Simulation summary

r2SCAN meta-GGA run on BAs [F-43m], 30° Shockley partial, Burgers vector 1/6⟨112⟩, line along ⟨110⟩, glide plane (111), core structure: shuffle set, without the glide set's core column, dipole array with cores 16 Å apart (remark: not checked against measurements) finished: minimum B-As bond length at the B core = 2.01 Å, longest B–As bond length in the B dislocation core = 2.15 Å